First-principles data

## amorphous InGaZnO4, O atom (bonded to 2 In and 1 Ga; 2.88 Å from the defect) at interstitial H (charge -1; as H on metal; nearest metals Zn at 1.7 Å, In at 1.9 Å, Zn at 2.4 Å, In at 3.1 Å and Ga at 3.5 Å)
LAK on r²SCAN geometries results
remark: such values missed their lab check; a learned potential made the glass; usually not the lowest form at this charge
C_Q(¹⁷O): 3.98 MHz

## amorphous In-Ga oxide (In:Ga = 1:5), O atom (bonded to 1 In and 2 Ga at 1.84 to 2.15 Å), defect-free, quenched sample 2
r²SCAN with semicore states results
remark: such values missed their lab check; a learned potential made the glass
C_Q(¹⁷O): 4.61 MHz

## a-In–Ga–Zn–O with cation ratio In:Ga:Zn = 5:1:3, O atom (bonded to 3 In and 1 Zn at 1.94 to 2.22 Å), quenched sample no. 3, free of defects
r²SCAN with semicore states results
remark: such values missed their lab check; a learned potential made the glass
C_Q(¹⁷O): 2.76 MHz

## amorphous In-Ga-Zn oxide (In:Ga:Zn = 1:3:2), O atom (bonded to 2 Ga and 2 Zn at 1.89 to 2.19 Å), defect-free, quenched sample 5
LAK on r²SCAN geometries results
remark: such values missed their lab check; a learned potential made the glass; the sign means little, as η is near 1
C_Q(¹⁷O): -1.59 MHz

## a-InZnO (In:Zn = 1:5), O atom (bonded to 1 In and 4 Zn; to 4 Zn without the defect; 3.43 Å from the defect) at an O vacancy holding one H (charge -1; as H on metal; the missing O was bonded to 4 Zn; nearest metals Zn at 1.8 Å, Zn at 1.9 Å, Zn at 2.4 Å, Zn at 2.6 Å and Zn at 3.2 Å)
LAK on r²SCAN geometries results
remark: such values missed their lab check; a learned potential made the glass; it may ionize in a larger cell; metals trap two of the electrons, and in HSE06 such forms are almost never as stable as charge +1
C_Q(¹⁷O): 1.22 MHz

## amorphous Ga-Zn oxide (Ga:Zn = 2:1), O atom (bonded to 1 Ga and 2 Zn; 3.22 Å from the defect) at an O vacancy holding one H (charge -1; as H on metal; the missing O was bonded to 2 Ga and 1 Zn; nearest metals Ga at 1.4 Å, Zn at 1.5 Å, Ga at 2.1 Å, Zn at 3.1 Å and Ga at 3.3 Å)
r2SCAN results
remark: such values missed their lab check; a learned potential made the glass; metals trap two of the electrons, and in HSE06 such forms are almost never as stable as charge +1
C_Q(¹⁷O): 5.34 MHz
EFG asymmetry parameter η: 0.27

## a-In–Ga–Zn–O with cation ratio In:Ga:Zn = 3:1:1, O atom (bonded to 1 In, 1 Ga and 2 Zn at 1.95 to 2.13 Å), quenched sample no. 2, free of defects
HSE06 on r²SCAN geometries results
remark: such values missed their lab check; a learned potential made the glass
C_Q(¹⁷O): 3.39 MHz

## a-In–Ga–Zn–O with cation ratio In:Ga:Zn = 2:1:1, O atom (bonded to 1 In, 1 Ga and 1 Zn; to 2 In, 1 Ga and 1 Zn without the defect; 3.01 Å from the defect) at an O vacancy (charge +2; the missing O was bonded to 2 In and 1 Ga; nearest metals In at 2.2 Å, Ga at 2.7 Å, Zn at 2.7 Å, In at 2.7 Å and Zn at 3.0 Å)
r2SCAN results
remark: such values missed their lab check; a learned potential made the glass; the sign means little, as η is near 1
C_Q(¹⁷O): 3.93 MHz
EFG asymmetry parameter η: 0.99

## a-InGaO (In:Ga = 3:1), O atom (bonded to 3 In; to 4 In without the defect; 3.55 Å from the defect) at interstitial H (charge -1; as a hydroxyl; nearest metals In at 2.6 Å, In at 2.7 Å, In at 2.8 Å, In at 2.9 Å and In at 3.1 Å)
HSE06 on r²SCAN geometries results
remark: such values missed their lab check; a learned potential made the glass; it may ionize in a larger cell; metals trap two of the electrons, and in HSE06 such forms are almost never as stable as charge +1
C_Q(¹⁷O): 4.91 MHz

## a-GaZnO (Ga:Zn = 1:2), O atom (bonded to 2 Ga and 1 Zn; 3.35 Å from the defect) at interstitial H (charge -1; as H on metal; nearest metals Zn at 1.7 Å, Zn at 1.7 Å, Zn at 2.6 Å, Ga at 2.6 Å and Zn at 3.4 Å)
HSE06 on r²SCAN geometries results
remark: such values missed their lab check; a learned potential made the glass; usually not the lowest form at this charge
C_Q(¹⁷O): 5.92 MHz

## Ga2O3 in the amorphous state, O atom (bonded to 3 Ga; 3.19 Å from the defect) at interstitial H (charge +1; as a hydroxyl; nearest metals Ga at 2.4 Å, Ga at 2.5 Å, Ga at 3.0 Å, Ga at 3.3 Å and Ga at 3.4 Å)
LAK on r²SCAN geometries results
remark: such values missed their lab check; a learned potential made the glass
C_Q(¹⁷O): 5.07 MHz

## In2O3 in the amorphous state, O atom (bonded to 4 In; 3.55 Å from the defect) at interstitial H (charge -1; as a hydroxyl; nearest metals In at 2.6 Å, In at 2.6 Å, In at 2.8 Å, In at 2.9 Å and In at 3.0 Å)
LAK on r²SCAN geometries results
remark: such values missed their lab check; a learned potential made the glass; it may ionize in a larger cell; metals trap two of the electrons, and in HSE06 such forms are almost never as stable as charge +1; includes a lasting rearrangement of the glass
C_Q(¹⁷O): -3.03 MHz

## a-InZnO (In:Zn = 1:1), O atom (bonded to 3 In and 1 Zn at 1.92 to 2.41 Å), quenched sample no. 4, free of defects
LAK on r²SCAN geometries results
remark: such values missed their lab check; a learned potential made the glass
C_Q(¹⁷O): 3.06 MHz

## a-In–Ga–Zn–O with cation ratio In:Ga:Zn = 2:1:3, O atom (bonded to 2 In and 2 Zn; 2.92 Å from the defect) at an O vacancy holding one H (charge +1; as H on metal; the missing O was bonded to 2 In and 2 Zn; nearest metals In at 1.9 Å, Zn at 1.9 Å, In at 2.4 Å, Zn at 2.4 Å and Zn at 3.7 Å)
r2SCAN results
remark: such values missed their lab check; a learned potential made the glass
C_Q(¹⁷O): -3.46 MHz
EFG asymmetry parameter η: 0.75

## amorphous In-Ga-Zn oxide (In:Ga:Zn = 3:1:2), O atom (bonded to 1 In, 1 Ga and 1 Zn; 3.78 Å from the defect) at an O vacancy (charge +2; the missing O was bonded to 1 In and 3 Zn; nearest metals Zn at 2.2 Å, In at 2.3 Å, Zn at 2.5 Å, Zn at 2.5 Å and Zn at 3.4 Å)
HSE06 on r²SCAN geometries results
remark: such values missed their lab check; a learned potential made the glass
C_Q(¹⁷O): 4.80 MHz

## amorphous In-Ga-Zn oxide (In:Ga:Zn = 4:2:3), O atom (bonded to 1 In, 2 Ga and 1 Zn; 2.98 Å from the defect) at interstitial H (charge -1; as H on metal; nearest metals Zn at 1.6 Å, Zn at 2.0 Å, Ga at 2.5 Å, In at 3.2 Å and In at 3.2 Å)
LAK on r²SCAN geometries results
remark: such values missed their lab check; a learned potential made the glass; usually not the lowest form at this charge
C_Q(¹⁷O): 2.92 MHz

## a-In–Ga–Zn–O with cation ratio In:Ga:Zn = 2:2:1, O atom (bonded to 2 In and 1 Ga at 1.86 to 2.19 Å), quenched sample no. 5, free of defects
r2SCAN results
remark: such values missed their lab check; a learned potential made the glass
C_Q(¹⁷O): 4.72 MHz
EFG asymmetry parameter η: 0.37

## a-InZnO (In:Zn = 1:2), O atom (bonded to 4 In; 3.19 Å from the defect) at interstitial H (charge +1; as a hydroxyl; nearest metals Zn at 2.4 Å, Zn at 2.6 Å, Zn at 2.6 Å, In at 2.7 Å and Zn at 2.8 Å)
r2SCAN results
remark: such values missed their lab check; a learned potential made the glass
C_Q(¹⁷O): -1.97 MHz
EFG asymmetry parameter η: 0.39

## a-In–Ga–Zn–O with cation ratio In:Ga:Zn = 1:1:2, O atom (bonded to 2 In and 3 Zn; to 2 In and 2 Zn without the defect; 3.08 Å from the defect) at an O vacancy holding one H (charge +1; as H on metal; the missing O was bonded to 1 In and 2 Zn; nearest metals Zn at 1.8 Å, In at 2.0 Å, Zn at 2.8 Å, Zn at 2.9 Å and Zn at 3.0 Å)
HSE06 on r²SCAN geometries results
remark: such values missed their lab check; a learned potential made the glass
C_Q(¹⁷O): 2.31 MHz

## a-InZnO (In:Zn = 5:1), O atom (bonded to 3 In; 3.19 Å from the defect) at an O vacancy (charge +2; the missing O was bonded to 4 In; nearest metals In at 2.3 Å, In at 2.5 Å, In at 2.6 Å, In at 2.7 Å and Zn at 3.2 Å)
r2SCAN results
remark: such values missed their lab check; a learned potential made the glass
C_Q(¹⁷O): 6.21 MHz
EFG asymmetry parameter η: 0.62

## a-InGaO (In:Ga = 2:1), O atom (bonded to 2 In and 1 Ga; 3.03 Å from the defect) at an O vacancy (charge 0; the missing O was bonded to 2 In and 1 Ga; nearest metals In at 1.7 Å, In at 1.7 Å, Ga at 2.6 Å, Ga at 3.1 Å and Ga at 3.3 Å)
r2SCAN results
remark: such values missed their lab check; a learned potential made the glass; it may ionize in a larger cell
C_Q(¹⁷O): 5.33 MHz
EFG asymmetry parameter η: 0.71

## a-In–Ga–Zn–O with cation ratio In:Ga:Zn = 4:1:1, O atom (neighbours Zn at 1.98 Å (which has 5 O), In at 2.13 Å (4 O), In at 2.16 Å (6 O), In at 2.22 Å (6 O); 2.96 Å from the defect) at an O vacancy (charge 0; the missing O was bonded to 2 In, 1 Ga and 1 Zn; nearest metals Ga at 1.3 Å, In at 2.0 Å, In at 2.4 Å, Zn at 2.5 Å and In at 3.5 Å)
HSE06 on r²SCAN geometries results
remark: such values missed their lab check; a learned potential made the glass
C_Q(¹⁷O): -1.89 MHz
EFG asymmetry parameter η: 0.41